Simulation summary

Compound	Symmetry	Theory	Result
ScCuS₂	#156	DFT (r2SCAN)	electrons per atom (filled shells, Cu 3d) 9.7; band centre from the valence band top (filled shells, Cu 3d) -2.20 eV; electrons per atom (filled shells, Sc 3d) 1.7; electrons per atom (filled shells, S 3p) 4.9; band centre from the valence band top (filled shells, S 3p) -3.76 eV
Y3Pt4In2	C2/m	DFT (r2SCAN)	electrons per atom (filled shells, Y 4d) 1.9; band centre from the Fermi level (filled shells, Y 4d) -2.79 eV; electrons per atom (filled shells, Pt 5d) 9.0; band centre from the Fermi level (filled shells, Pt 5d) -3.45 eV; electrons per atom (filled shells, In 5s) 1.2; band centre from the Fermi level (filled shells, In 5s) -6.32 eV
Na3IO4	Pmn21	DFT (r2SCAN)	electrons per atom (filled shells, I 5p) 2.3; band centre from the valence band top (filled shells, I 5p) -5.58 eV; electrons per atom (filled shells, O 2p) 5.1; band centre from the valence band top (filled shells, O 2p) -2.44 eV
Pb₃NiPr₅	#193	DFT (r2SCAN)	electrons per atom (filled shells, Pb 6p) 3.0; band centre from the Fermi level (filled shells, Pb 6p) -1.64 eV
Al₃Pd₄Sr₂	#64	DFT (r2SCAN)	electrons per atom (filled shells, Pd 4d) 9.4; band centre from the Fermi level (filled shells, Pd 4d) -3.41 eV; electrons per atom (filled shells, Al 3p) 2.3; band centre from the Fermi level (filled shells, Al 3p) -2.79 eV
MoRbO₂F₃	#74	DFT (r2SCAN)	electrons per atom (filled shells, F 2p) 5.6; band centre from the valence band top (filled shells, F 2p) -2.96 eV
BaCs₂I₂Cl₂	#139	r2SCAN+rVV10	electrons per atom (filled shells, Cl 3p) 5.8; band centre from the valence band top (filled shells, Cl 3p) -2.03 eV
KLaPo2	R-3m	r2SCAN+rVV10	electrons per atom (filled shells, K 3p) 6.0; band centre from the valence band top (filled shells, K 3p) -13.76 eV; electrons per atom (filled shells, La 5d) 1.8; band centre from the valence band top (filled shells, La 5d) -1.74 eV; electrons per atom (filled shells, La 4f) 0.2; band centre from the valence band top (filled shells, La 4f) -0.73 eV
ZnCs₄P₂	#166	r2SCAN+rVV10	electrons per atom (filled shells, Cs 5p) 6.0; band centre from the valence band top (filled shells, Cs 5p) -9.54 eV; electrons per atom (filled shells, Zn 3d) 9.9; band centre from the valence band top (filled shells, Zn 3d) -6.71 eV; electrons per atom (filled shells, P 3p) 4.7; band centre from the valence band top (filled shells, P 3p) -0.87 eV
V₂NbTlO₈	#62	DFT (r2SCAN)	electrons per atom (filled shells, Tl 6s) 1.9; band centre from the valence band top (filled shells, Tl 6s) -1.82 eV; electrons per atom (filled shells, Tl 6p) 0.4; band centre from the valence band top (filled shells, Tl 6p) -2.34 eV; electrons per atom (filled shells, Nb 4d) 2.4; band centre from the valence band top (filled shells, Nb 4d) -3.73 eV
BiSb₃Te₃S₃	#8	r2SCAN+rVV10	electrons per atom (filled shells, Bi 6s) 2.0; band centre from the valence band top (filled shells, Bi 6s) -10.79 eV; electrons per atom (filled shells, Bi 6p) 2.5; electrons per atom (filled shells, Sb 5s) 1.9; band centre from the valence band top (filled shells, Sb 5s) -8.83 eV; electrons per atom (filled shells, Sb 5p) 2.5
C₈H₆F₃N₅O₂	#2	r2SCAN+rVV10	electrons per atom (filled shells, N 2p) 3.4; band centre from the valence band top (filled shells, N 2p) -4.51 eV; electrons per atom (filled shells, F 2p) 5.1; band centre from the valence band top (filled shells, F 2p) -5.19 eV
Ga₄RuNi₂La	#166	DFT (r2SCAN)	electrons per atom (filled shells, Ru 4d) 7.6; band centre from the Fermi level (filled shells, Ru 4d) -2.54 eV; electrons per atom (filled shells, Ga 4s) 1.1; band centre from the Fermi level (filled shells, Ga 4s) -6.96 eV; electrons per atom (filled shells, Ga 4p) 2.2; band centre from the Fermi level (filled shells, Ga 4p) -3.53 eV
In₂Co₃Ge₂	#12	DFT (r2SCAN)	electrons per atom (filled shells, Ge 4s) 1.4; band centre from the Fermi level (filled shells, Ge 4s) -9.31 eV; electrons per atom (filled shells, Ge 4p) 2.8; band centre from the Fermi level (filled shells, Ge 4p) -4.22 eV
C₆H₃ClN₂O₄	#19	r2SCAN+rVV10	electrons per atom (filled shells, C 2p) 2.7; band centre from the valence band top (filled shells, C 2p) -4.83 eV; electrons per atom (filled shells, H 1s) 0.7; band centre from the valence band top (filled shells, H 1s) -5.59 eV; electrons per atom (filled shells, O 2p) 4.3; band centre from the valence band top (filled shells, O 2p) -3.44 eV
Rh2PtGe4	C2/m	DFT (r2SCAN)	electrons per atom (filled shells, Ge 4p) 2.5; band centre from the Fermi level (filled shells, Ge 4p) -3.65 eV
Ba₄GeBr₃	#13	r2SCAN+rVV10	electrons per atom (filled shells, Ba 5p) 5.9; band centre from the Fermi level (filled shells, Ba 5p) -14.78 eV; electrons per atom (filled shells, Ge 4s) 1.7; band centre from the Fermi level (filled shells, Ge 4s) -7.37 eV; electrons per atom (filled shells, Ge 4p) 4.4; band centre from the Fermi level (filled shells, Ge 4p) -1.16 eV
PdMg₃Sc₃Ge₂	#189	DFT (r2SCAN)	electrons per atom (filled shells, Ge 4p) 3.8; band centre from the Fermi level (filled shells, Ge 4p) -2.53 eV
NiBaS₂	#63	DFT (r2SCAN)	electrons per atom (filled shells, Ba 5p) 6.0; band centre from the valence band top (filled shells, Ba 5p) -13.14 eV; electrons per atom (filled shells, Ni 3d) 8.7; band centre from the valence band top (filled shells, Ni 3d) -1.73 eV; electrons per atom (filled shells, S 3p) 5.0; band centre from the valence band top (filled shells, S 3p) -3.36 eV
PdNi₃TiZr₂As₄	#6	DFT (r2SCAN)	electrons per atom (filled shells, Pd 4d) 9.2; band centre from the Fermi level (filled shells, Pd 4d) -3.82 eV; electrons per atom (filled shells, As 4s) 1.6; band centre from the Fermi level (filled shells, As 4s) -12.24 eV; electrons per atom (filled shells, As 4p) 3.8; band centre from the Fermi level (filled shells, As 4p) -4.38 eV
C₅H₉LuN₂O₈	#20	r2SCAN+rVV10	electrons per atom (filled shells, Lu 4f) 14; band centre from the valence band top (filled shells, Lu 4f) -1.51 eV; electrons per atom (filled shells, C 2p) 2.0; band centre from the valence band top (filled shells, C 2p) -5.60 eV; electrons per atom (filled shells, O 2p) 4.7; band centre from the valence band top (filled shells, O 2p) -2.71 eV
K3CeNp2S6	C2/m	r2SCAN+rVV10	electrons per atom (filled shells, Np 5f) 4.2; band centre from the valence band top (filled shells, Np 5f) -0.87 eV; electrons per atom (filled shells, S 3p) 4.8; band centre from the valence band top (filled shells, S 3p) -3.32 eV
Ga₁₂CuMg₃	#123	DFT (r2SCAN)	electrons per atom (filled shells, Cu 3d) 9.7; band centre from the Fermi level (filled shells, Cu 3d) -3.25 eV; electrons per atom (filled shells, Ga 4s) 1.3; band centre from the Fermi level (filled shells, Ga 4s) -5.68 eV; electrons per atom (filled shells, Ga 4p) 2.2; band centre from the Fermi level (filled shells, Ga 4p) -4.10 eV
CsBaCo2Br8	P-1	r2SCAN+U+rVV10	electrons per atom (filled shells, Cs 5p) 6.0; band centre from the valence band top (filled shells, Cs 5p) -6.75 eV; electrons per atom (filled shells, Ba 5p) 6.0; band centre from the valence band top (filled shells, Ba 5p) -11.44 eV; electrons per atom (filled shells, Co 3d) 7.3; band centre from the valence band top (filled shells, Co 3d) -3.21 eV
PtCuLa₄Ba₂O₁₀	#65	r2SCAN+U	electrons per atom (filled shells, Ba 5p) 5.9; band centre from the valence band top (filled shells, Ba 5p) -12.10 eV; electrons per atom (filled shells, La 5d) 1.2; band centre from the valence band top (filled shells, La 5d) -3.06 eV; electrons per atom (filled shells, La 4f) 0.2; band centre from the valence band top (filled shells, La 4f) -2.18 eV
Sn₂TaTi₃C₂	#156	DFT (r2SCAN)	electrons per atom (filled shells, Ti 3d) 2.9; band centre from the Fermi level (filled shells, Ti 3d) -2.69 eV; electrons per atom (filled shells, Ta 5d) 4.0; band centre from the Fermi level (filled shells, Ta 5d) -3.55 eV; electrons per atom (filled shells, Sn 5s) 1.4; band centre from the Fermi level (filled shells, Sn 5s) -8.01 eV
C24H34O2S2	P-1	r2SCAN+rVV10	electrons per atom (filled shells, S 3p) 3.8; band centre from the valence band top (filled shells, S 3p) -2.92 eV
Ru₅ZrSc₂B₂	#127	DFT (r2SCAN)	electrons per atom (filled shells, Sc 3d) 1.7; band centre from the Fermi level (filled shells, Sc 3d) -1.97 eV; electrons per atom (filled shells, Zr 4d) 3.0; band centre from the Fermi level (filled shells, Zr 4d) -2.37 eV; electrons per atom (filled shells, Ru 4d) 7.4; band centre from the Fermi level (filled shells, Ru 4d) -2.30 eV
HgCuSeCl	#55	DFT (r2SCAN)	electrons per atom (filled shells, Cl 3p) 5.7; band centre from the valence band top (filled shells, Cl 3p) -3.52 eV
quaternary Heusler SnNiCoMn	#216	DFT (r2SCAN)	electrons per atom (filled shells, Mn 3d) 5.6; band centre from the Fermi level (filled shells, Mn 3d) -3.09 eV; electrons per atom (filled shells, Co 3d) 7.9; band centre from the Fermi level (filled shells, Co 3d) -2.57 eV; electrons per atom (filled shells, Ni 3d) 8.9; band centre from the Fermi level (filled shells, Ni 3d) -2.67 eV
W₃Te₂Se₄	#156	r2SCAN+rVV10	electrons per atom (filled shells, W 5d) 5.1; band centre from the valence band top (filled shells, W 5d) -3.09 eV; electrons per atom (filled shells, Te 5s) 1.8; band centre from the valence band top (filled shells, Te 5s) -11.38 eV; electrons per atom (filled shells, Te 5p) 4.1; band centre from the valence band top (filled shells, Te 5p) -3.32 eV
Sn₃LaS₆	#11	r2SCAN+rVV10	electrons per atom (filled shells, S 3p) 4.6; band centre from the Fermi level (filled shells, S 3p) -3.39 eV